Computed values

[WC] CuPt-ordered Ga0.5Al0.5As: hole effective mass (harmonic mean over directions) = 0.168 m₀
[r²SCAN] Ge4SSe2Te [Cm]: hole effective mass (harmonic mean over directions) = 0.966 m₀
[r²SCAN] MgCd4Zn3O8 [Pm]: hole effective mass (harmonic mean over directions) = 0.463 m₀
[LDA] Sn2PtS5Se [P3m1, trigonal], -0.5% axial strain in the [0001] direction (remark: doubtful): hole effective mass (harmonic mean over directions) = 0.961 m₀